{"compound": "tetragonal In3AsSb2", "space_group": "#119", "system": "(001) biaxial strain, ε = +1.5%", "method": "DFT (PBEsol)", "minimum optical phonon frequency ω_min at the Γ point (imaginary modes negative) [cm⁻¹]": 36.18}
{"compound": "monoclinic SnSi3CGe3", "space_group": "#8", "method": "MACE-MPA-0 (machine-learned potential)", "minimum optical phonon frequency ω_min at the Γ point (imaginary modes negative) [cm⁻¹]": 72.42}
{"compound": "tetragonal ZrGeO4", "space_group": "#115", "method": "MACE-MPA-0 (machine-learned potential)", "minimum optical phonon frequency ω_min at the Γ point (imaginary modes negative) [cm⁻¹]": -69.05}
{"compound": "Fe7Co", "space_group": "Cmmm", "method": "MACE-MPA-0 (machine-learned potential)", "minimum optical phonon frequency ω_min at the Γ point (imaginary modes negative) [cm⁻¹]": 159.6}
{"compound": "cubic NiIrSi", "space_group": "#216", "method": "MACE-MPA-0 (machine-learned potential)", "minimum optical phonon frequency ω_min at the Γ point (imaginary modes negative) [cm⁻¹]": 126.3}
{"compound": "marcasite-type RuP2", "space_group": "#58", "system": "uniaxially strained by +3% along [100]", "method": "DFT-LDA", "minimum optical phonon frequency ω_min at the Γ point (imaginary modes negative) [cm⁻¹]": 188.6}
{"compound": "trigonal Se", "space_group": "P3121", "method": "SCAN", "minimum optical phonon frequency ω_min at the Γ point (imaginary modes negative) [cm⁻¹]": 98.68}
{"compound": "rhombohedral Sn2Si3CGe4", "space_group": "#160", "method": "PET-MAD-S 1.6 (machine-learned potential)", "minimum optical phonon frequency ω_min at the Γ point (imaginary modes negative) [cm⁻¹]": 31.51}
{"compound": "rhombohedral BiKF4", "space_group": "#166", "method": "r2SCAN meta-GGA", "minimum optical phonon frequency ω_min at the Γ point (imaginary modes negative) [cm⁻¹]": 70.89}
{"compound": "AgCuO", "space_group": "Cmme", "method": "PBE+D3", "minimum optical phonon frequency ω_min at the Γ point (imaginary modes negative) [cm⁻¹]": 57.59}
{"compound": "monoclinic Zn2CdMg3O6", "space_group": "#6", "method": "SevenNet-0 (machine-learned potential)", "minimum optical phonon frequency ω_min at the Γ point (imaginary modes negative) [cm⁻¹]": 69.12}
{"compound": "TiTaRuCu", "space_group": "F-43m", "method": "MACE-MPA-0 (machine-learned potential)", "minimum optical phonon frequency ω_min at the Γ point (imaginary modes negative) [cm⁻¹]": 91.24}
{"compound": "cubic Sn2SbIn", "space_group": "#225", "method": "PET-OMAD-S (machine-learned potential)", "minimum optical phonon frequency ω_min at the Γ point (imaginary modes negative) [cm⁻¹]": 74.25}
{"compound": "cubic NiHfSi", "space_group": "#216", "system": "(001) biaxial strain, ε = -2.25%", "method": "DFT (PBE)", "minimum optical phonon frequency ω_min at the Γ point (imaginary modes negative) [cm⁻¹]": 239.6}
{"compound": "rhombohedral SnMg2SiO6", "space_group": "#146", "method": "rigid-ion Morse (force field)", "minimum optical phonon frequency ω_min at the Γ point (imaginary modes negative) [cm⁻¹]": 185.9}
{"compound": "tetragonal MnTiPb2O6", "space_group": "#123", "method": "PET-OMat-S (machine-learned potential)", "minimum optical phonon frequency ω_min at the Γ point (imaginary modes negative) [cm⁻¹]": -158.3}
{"compound": "2H-AlN", "method": "r²SCAN+D4", "minimum optical phonon frequency ω_min at the Γ point (imaginary modes negative) [cm⁻¹]": 249.7, "mean clamped-ion dielectric constant": 4.189, "long-wavelength refractive index n∞ averaged over polarisation directions": 2.047, "birefringence Δn (ne − no)": 0.047, "lab value": "electronic permittivity = 4.6, refractive index = 2.15 (infrared)"}
{"compound": "In2AlN2As", "space_group": "P3m1", "method": "DFT (PBEsol)", "minimum optical phonon frequency ω_min at the Γ point (imaginary modes negative) [cm⁻¹]": 23.55}
{"compound": "Sc2TlP3", "space_group": "P-6m2", "method": "MACE-MPA-0 (machine-learned potential)", "minimum optical phonon frequency ω_min at the Γ point (imaginary modes negative) [cm⁻¹]": 58.21}
{"compound": "monoclinic ordered InP0.2As0.8", "space_group": "#8", "method": "SevenNet-l3i5 (machine-learned potential)", "minimum optical phonon frequency ω_min at the Γ point (imaginary modes negative) [cm⁻¹]": 50.47}
{"compound": "monoclinic ordered PtGe0.5Si0.5", "space_group": "#11", "method": "SevenNet-0 (machine-learned potential)", "minimum optical phonon frequency ω_min at the Γ point (imaginary modes negative) [cm⁻¹]": -28.30}
{"compound": "TaS2", "system": "isolated sheet, both in-plane lattice constants changed by +1.6%", "method": "CHGNet 0.3.0 (machine-learned potential)", "minimum optical phonon frequency ω_min at the Γ point (imaginary modes negative) [cm⁻¹]": 147.4}
{"compound": "monoclinic ordered Si0.5Ge0.5", "space_group": "#8", "system": "(010) biaxial strain, ε = -1.6%", "method": "GFN1-xTB (tight binding)", "minimum optical phonon frequency ω_min at the Γ point (imaginary modes negative) [cm⁻¹]": 73.46}
{"compound": "trigonal Te", "space_group": "#152", "system": "+2.4% axial strain along [1-100] at fixed cross-section", "method": "MACE-MPA-0+D3(BJ) (machine-learned potential)", "remark": "doubtful: it relaxed to a cell whose proportions differ from the given one's by over 8%", "minimum optical phonon frequency ω_min at the Γ point (imaginary modes negative) [cm⁻¹]": 57.07}